{"formula": "gaseous Ru(PhEt)(dmbd)", "case": "name: (2,3-dimethylbutadiene)(ethylbenzene)ruthenium", "xc": "binary-encounter-Bethe (BEB) theory on Hartree-Fock orbitals with an ωB97M-V threshold", "remark": "not checked against measurements; Hartree-Fock's electronic state may differ from DFT's", "total cross section for ionization by electron impact at 8 eV [Å²]": 0.428, "total cross section for ionization by electron impact at 10 eV [Å²]": 1.49, "total cross section for ionization by electron impact at 12 eV [Å²]": 3.29, "total cross section for ionization by electron impact at 15 eV [Å²]": 6.86, "total cross section for ionization by electron impact at 20 eV [Å²]": 14.8, "total cross section for ionization by electron impact at 30 eV [Å²]": 26.6}